Computed values

1. F-modified Cu(111) (1.5 F nm⁻² added to the bare surface), recoil ejection of CuF from the surface, kick along the outward normal to the group CuF as a whole with ligands that it shared with its neighbours, which has 9 Cu-Cu and 2 F-Cu bonds to the surface and whose Cu lies 1.40 Å below the highest atom, 0.66 nm² cell at 0 K, one trajectory after a recoil of 5.423 eV: r2SCAN molecular dynamics (remark: may be off, as the trajectory didn't conserve energy well) magnetization integrated over the atomic spheres of the CuF at 144.79 fs 0.00 μB